First-principles data

MgRuO4Cl (space group C2/m); SevenNet-l3i5 (machine-learned potential); Debye temperature (elastic) 200.5 K
Cd2 O1 S1 (space group P3m1, No. 156); DFT-LDA; frequency of the lowest Γ-point optical mode (negative values denote imaginary frequencies) 36.84 1/cm
Ag1 Hf1 Ru1 Y1 (space group P4mm, No. 99); r2SCAN+SOC; volume 20.0 Å³/atom
I4 Mg1 Na2 (space group I4/mmm, No. 139); DFT (PBEsol); theoretical E_gap 1.83 eV
HgZnCdSe3 (space group Cc), +1% uniaxial strain along [010]; r2SCAN+D3(BJ)-ATM; strain energy 0.425 meV atom⁻¹; uniaxial normal stress (compression negative) 0.515 GPa
Cd1 Ge1 Li2 Se2 Te2 (space group C2, No. 5); vdW-DF3-opt2 (remark: doubtful: it includes the strain energy of another functional's geometry); ΔEf -0.60 eV atom⁻¹
Cr4 N1 (space group Cmmm, No. 65), under 7.5 GPa pressure; r2SCAN meta-GGA; volume 10.1 Å³/atom
ScGaAlN3 (space group Imm2); WC; hole effective mass mh* harmonically averaged over directions 0.507 m_0
Bi1 Cs1 F6 Tl2 (space group R3, No. 146); DFT (PBEsol); static dielectric constant κ 12.3
Sb1 Se5 (space group P2/m, No. 10); r2SCAN-L; volume 25.6 Å³/atom
Ni2 Sn1 Ta1 (space group Fm-3m, No. 225); HSE06 hybrid DFT; C44 101.9 GPa; Voigt-Reuss-Hill Poisson ratio ν_VRH 0.355; vL (polycrystal) 4.875 km/s; shear sound speed (polycrystalline) 2.311 km/s; Debye temperature (elastic) 318.3 K
C1 N3 Nb1 Zr3 (space group Pmm2, No. 25); PET-OMat-S (machine-learned potential); incompressibility 244 GPa